Simulation summary

According to scalar-relativistic MP2, an isolated neutral Co–Os atom pair (lowest electronic state found, relative to the separate atoms) (remark: not checked against measurements; lacks spin-orbit coupling, which matters here) has an interaction potential at an internuclear distance of 1 Å of 135.8 eV, an interaction potential at an internuclear distance of 1.1 Å of 78.78 eV and an interaction potential at an internuclear distance of 1.2 Å of 44.42 eV.
At the scalar-relativistic ωB97M-V level, an isolated neutral Se–Hg atom pair (lowest electronic state found, relative to the separate atoms) (remark: not checked against measurements) shows an interaction potential at an internuclear distance of 2.4 Å of -0.240 eV.
At the scalar-relativistic ωB97M-V level, an isolated neutral Cl–Os atom pair (lowest electronic state found, relative to the separate atoms) (remark: not checked against measurements) shows an interaction potential at an internuclear distance of 0.3 Å of 7520.9 eV, an interaction potential at an internuclear distance of 0.35 Å of 5036.2 eV, an interaction potential at an internuclear distance of 0.4 Å of 3483.3 eV, an interaction potential at an internuclear distance of 0.45 Å of 2454.5 eV, an interaction potential at an internuclear distance of 0.5 Å of 1764.8 eV and an interaction potential at an internuclear distance of 0.6 Å of 975.2 eV.
At the scalar-relativistic PBE0 level, an isolated neutral Ar–Re atom pair (lowest electronic state found, relative to the separate atoms) (remark: not checked against measurements) shows an interaction potential at an internuclear distance of 0.3 Å of 7808.4 eV, an interaction potential at an internuclear distance of 0.35 Å of 5223.2 eV, an interaction potential at an internuclear distance of 0.4 Å of 3605.8 eV, an interaction potential at an internuclear distance of 0.45 Å of 2535.6 eV, an interaction potential at an internuclear distance of 0.5 Å of 1821.9 eV and an interaction potential at an internuclear distance of 0.6 Å of 1008.7 eV.
According to scalar-relativistic LDA, an isolated pair of neutral Al and P atoms (lowest electronic state found, relative to the separate atoms) (remark: not checked against measurements) has an interaction potential at an internuclear distance of 0.4 Å of 945.1 eV, an interaction potential at an internuclear distance of 0.45 Å of 729.3 eV, an interaction potential at an internuclear distance of 0.5 Å of 544.1 eV, an interaction potential at an internuclear distance of 0.6 Å of 305.0 eV, an interaction potential at an internuclear distance of 0.7 Å of 180.6 eV and an interaction potential at an internuclear distance of 0.8 Å of 112.9 eV.
At the scalar-relativistic PBE0 level, an isolated neutral Fe–Y atom pair (lowest electronic state found, relative to the separate atoms) (remark: not checked against measurements) shows an interaction potential at an internuclear distance of 2 Å of -0.735 eV.
At the scalar-relativistic r2SCAN level, an isolated neutral Na–Tl atom pair (lowest electronic state found, relative to the separate atoms) (remark: not checked against measurements) shows an interaction potential at an internuclear distance of 0.25 Å of 8502.4 eV, an interaction potential at an internuclear distance of 0.3 Å of 5463.9 eV, an interaction potential at an internuclear distance of 0.35 Å of 3690.9 eV, an interaction potential at an internuclear distance of 0.4 Å of 2588.8 eV, an interaction potential at an internuclear distance of 0.45 Å of 1859.9 eV and an interaction potential at an internuclear distance of 0.5 Å of 1357.6 eV.
At the scalar-relativistic r2SCAN level, an isolated pair of neutral Ta and Os atoms (lowest electronic state found, relative to the separate atoms) (remark: not checked against measurements; lacks spin-orbit coupling, which matters here) shows an interaction potential at an internuclear distance of 1.1 Å of 158.7 eV, an interaction potential at an internuclear distance of 1.2 Å of 93.30 eV, an interaction potential at an internuclear distance of 1.3 Å of 53.27 eV, an interaction potential at an internuclear distance of 1.4 Å of 28.70 eV, an interaction potential at an internuclear distance of 1.5 Å of 13.67 eV and an interaction potential at an internuclear distance of 1.6 Å of 4.613 eV.
According to scalar-relativistic r2SCAN, an isolated pair of neutral B and K atoms (lowest electronic state found, relative to the separate atoms) (remark: not checked against measurements) has an interaction potential at an internuclear distance of 0.3 Å of 993.8 eV, an interaction potential at an internuclear distance of 0.35 Å of 690.2 eV, an interaction potential at an internuclear distance of 0.4 Å of 496.4 eV, an interaction potential at an internuclear distance of 0.45 Å of 369.9 eV, an interaction potential at an internuclear distance of 0.5 Å of 285.1 eV and an interaction potential at an internuclear distance of 0.6 Å of 180.6 eV.
At the scalar-relativistic PBE0 level, an isolated neutral Si–As atom pair (lowest electronic state found, relative to the separate atoms) (remark: not checked against measurements) shows an interaction potential at an internuclear distance of 1.1 Å of 49.24 eV, an interaction potential at an internuclear distance of 1.2 Å of 32.10 eV, an interaction potential at an internuclear distance of 1.3 Å of 20.13 eV, an interaction potential at an internuclear distance of 1.4 Å of 11.74 eV, an interaction potential at an internuclear distance of 1.5 Å of 5.963 eV and an interaction potential at an internuclear distance of 1.6 Å of 2.099 eV.
According to scalar-relativistic LDA, an isolated pair of neutral Li and Ti atoms (lowest electronic state found, relative to the separate atoms) (remark: not checked against measurements) has an interaction potential at an internuclear distance of 2.2 Å of -1.042 eV.
At the scalar-relativistic MP2 level, an isolated neutral C–Hf atom pair (lowest electronic state found, relative to the separate atoms) (remark: not checked against measurements) shows an interaction potential at an internuclear distance of 0.6 Å of 363.5 eV and an interaction potential at an internuclear distance of 0.7 Å of 207.8 eV.